crystal & system & theory & remark & initial-state zinc 1s core-electron binding energy minus its mean value in the film without defects [eV] & Zn 1s binding energy shift in the initial-state approximation, relative to the same atom without the defect [eV] \\
\hline
a-InGaZnO$_4$ & Zn atom (bonded to 4 O; 3.97 Å from the defect) at an O vacancy (charge 0; the missing O was bonded to 1 In, 1 Ga and 1 Zn; nearest metals In at 1.4 Å, Ga at 1.6 Å, Zn at 2.3 Å, Zn at 2.8 Å and Zn at 3.0 Å) & r²SCAN & not checked against measurements; a learned potential made the glass; with the core hole its sign may differ & -0.18 & 0.03 \\